{"formula": "Si(100)-(2×1), with one H on each dimer atom, then modified (added HCl: 1.7 per nm²)", "case": "recoil ejection of Cl from the surface, kick along the outward normal to the Cl atom, which has 1 Cl-Si bond to the surface and is outermost, 1.18 nm² cell at 0 K", "xc": "HSE06 on r2SCAN geometries", "remark": "the same calculation in r2SCAN missed its lab check on differences between elements' cohesive energies", "frozen-atom removal energy (to take neutral Cl far away with every atom frozen) [eV]": 4.10}
{"formula": "conversion of SiCH3* + H* to CH4* + Si* over PtSi(011) with Si termination (b the shortest axis, c the longest)", "xc": "optB88-vdW//rev-vdW-DF2", "remark": "not checked against measurements", "reaction energy (each species adsorbed separately) [eV]": 0.74}